crystal	symmetry	system	functional	remark	result
orthorhombic ordered Sn0.5Ge0.5	#24	biaxially strained by -0.8% in the (001) plane	PBEsol	-	average DOS within approximately ±0.2 eV of the Fermi level 0.059 states/eV per atom; strain-induced change in total energy 1.077 meV per atom; mean in-plane stress σ∥ (positive = tensile) -0.689 GPa
hexagonal Be5Sc	#191	-1.5% biaxial strain in (0001), no Poisson relaxation	RPBE	-	average DOS within approximately ±0.2 eV of the Fermi level 0.276 states/eV per atom
WPtS4	P2/m	-	rVV10	-	average DOS within approximately ±0.2 eV of the Fermi level 0.481 states/eV per atom
rhombohedral AgCu5Al2	#166	-	revTPSS	-	average DOS within approximately ±0.2 eV of the Fermi level 0.267 states/eV per atom
B2 TiCu	#221	-	AM05	-	average DOS within approximately ±0.2 eV of the Fermi level 1.750 states/eV per atom; Fermi-surface average of vF 2.079 10⁵ m/s; spin polarization near the Fermi level 1.70 %; maximum local spin moment 0.189 Bohr magnetons
cubic SnSi2	#225	-	LDA	-	average DOS within approximately ±0.2 eV of the Fermi level 0.600 states/eV per atom; Fermi-surface average of vF 10.71 10⁵ m/s
orthorhombic Ni2VSi	#25	-	RPBE	-	average DOS within approximately ±0.2 eV of the Fermi level 0.748 states/eV per atom; Fermi-surface average of vF 2.618 10⁵ m/s
cubic InBaH3	#221	-	vdW-DF-cx	-	average DOS within approximately ±0.2 eV of the Fermi level 0.362 states/eV per atom
TiSnS3Se	-	two-dimensional structure, biaxially strained in plane by +2%	PBEsol+SOC	-	average DOS within approximately ±0.2 eV of the Fermi level 0.196 states/eV per atom
tetragonal LiFeP	#129	+3% uniaxial deformation along [001], cell otherwise fixed	LDA (VWN)	-	average DOS within approximately ±0.2 eV of the Fermi level 0.508 states/eV per atom
rutile-type WO2	-	-	WC	-	average DOS within approximately ±0.2 eV of the Fermi level 0.276 states/eV per atom
rhombohedral PdAu	#166	biaxially strained by +0.75% in the (10-10) plane	r2SCAN	-	average DOS within approximately ±0.2 eV of the Fermi level 0.568 states/eV per atom; Fermi-surface average of vF 5.593 10⁵ m/s
trigonal SnNbS2Se2	#156	at p = 4 GPa	PBE+D3(BJ)	-	average DOS within approximately ±0.2 eV of the Fermi level 0.481 states/eV per atom
monoclinic SnMoS4	#10	-	LDA	-	average DOS within approximately ±0.2 eV of the Fermi level 0.411 states/eV per atom
rhombohedral ordered InP0.2Sb0.8	#160	strained +6.75% in shear between [0001] and [1-100]	PBE	doubtful	average DOS within approximately ±0.2 eV of the Fermi level 0.049 states/eV per atom
hexagonal WReS2Se2	#187	-	PBE	-	average DOS within approximately ±0.2 eV of the Fermi level 0.483 states/eV per atom; spin polarization near the Fermi level 2.56 %; maximum local spin moment 0.204 Bohr magnetons
rhombohedral ordered Sn0.2Ge0.2Si0.6	#160	-	PBEsol	-	average DOS within approximately ±0.2 eV of the Fermi level 0.076 states/eV per atom
rock-salt CdTe	-	biaxially strained by -3% in the (001) plane	PBE+D3(BJ)	-	average DOS within approximately ±0.2 eV of the Fermi level 0.394 states/eV per atom; Fermi-surface average of vF 6.149 10⁵ m/s; strain-induced change in total energy 20.04 meV per atom; mean in-plane stress σ∥ (positive = tensile) -4.261 GPa
rhombohedral CdRuAs2	#160	-	r2SCAN+rVV10	-	average DOS within approximately ±0.2 eV of the Fermi level 0.809 states/eV per atom; Fermi-surface average of vF 3.634 10⁵ m/s
NiHg4	Im-3m	-	AM05	doubtful	average DOS within approximately ±0.2 eV of the Fermi level 0.241 states/eV per atom
NbTi3Si4	Pmmm	+2.4% biaxial strain in the (001) plane	PBE	-	average DOS within approximately ±0.2 eV of the Fermi level 0.611 states/eV per atom
hexagonal Co2PdNi	#187	-	RPBE	-	average DOS within approximately ±0.2 eV of the Fermi level 1.056 states/eV per atom; Fermi-surface average of vF 3.060 10⁵ m/s; spin polarization near the Fermi level -70.68 %; maximum local spin moment 1.919 Bohr magnetons
CsCl-type HfCo	-	-	PBEsol	not the ground state; doubtful	average DOS within approximately ±0.2 eV of the Fermi level 0.963 states/eV per atom; spin polarization near the Fermi level -8.01 %; maximum local spin moment 0.777 Bohr magnetons; orientationally averaged unscreened plasma frequency 5.526 eV; direction-averaged resistivity scaling figure of merit (ρ0λ) 7.171 10⁻¹⁶ Ω m²
monoclinic CaTiCd4Sb4	#10	under uniaxial strain of +2.4% in the [010] direction	rSCAN	-	average DOS within approximately ±0.2 eV of the Fermi level 0.149 states/eV per atom; spin polarization near the Fermi level 51.91 %; maximum local spin moment 1.397 Bohr magnetons